Compound	Space group	Case	Functional	Result
Sc4Mg3Ag3	P4mm	-	r2SCAN	atomic volume 20.9 Å^3/atom
LaTbO3	Pnma	without spin polarization	r²SCAN+U	atomic volume 15.5 Å^3/atom
Li3MgNi3RuO8	P2	-	HSE06	maximum local magnetic moment 1.69 Bohr magnetons; saturation magnetic polarisation Js 0.00 T; magnetic energy difference ΔE = E_other − EFM (lowest-energy other order) -31 meV per magnetic atom
ZrV2H	C2	-	r2SCAN	bulk modulus K 125 GPa